[r2SCAN+rVV10//rev-vdW-DF2] conversion of adsorbed CH2C(O)CHC(CH)O and adsorbed oxygen into adsorbed CH2C(O)CHC(C)O and adsorbed OH on Rh(211) (remark: the same calculation in rev-vdW-DF2 missed its lab check; the slab's lower magnetic state isn't used): Ea relative to separately adsorbed reactants = 1.51 eV
[RPBE//rev-vdW-DF2] conversion of adsorbed CH2CH(C)O and adsorbed oxygen into adsorbed CHCH(C)O and adsorbed OH on Mo(111): Ea relative to separately adsorbed reactants = 1.39 eV
[r2SCAN+rVV10//rev-vdW-DF2] conversion of adsorbed CH3C(CH2)C(CH2)(CH3)O and adsorbed oxygen into adsorbed CH3C(CH)C(CH2)(CH3)O and adsorbed OH on Ru(0001) (remark: the same calculation in rev-vdW-DF2 missed its lab check): Ea relative to separately adsorbed reactants = 1.67 eV
[rev-vdW-DF2] reaction Ir(acac)3* + H* → Ir(acac)2* + Hacac* on Ir(111), Hacac: acetylacetone (enol), acac: acetylacetonate (remark: this method missed its lab check; the barrier may be far too high, as the path may not begin at the reactant's lowest pose; only an estimate, as no saddle converged): Ea relative to separately adsorbed reactants = 1.44 eV
[r2SCAN+rVV10//rev-vdW-DF2] formation of MoO(NH2)Cl* and HCl* from MoO(NH2)Cl2* and H* on the (001) facet of β-Mo2N terminated by both molybdenum and nitrogen (remark: the same calculation in rev-vdW-DF2 missed its lab check; the program warned about an electronic state; only an estimate, as no saddle converged): Ea relative to separately adsorbed reactants = 2.75 eV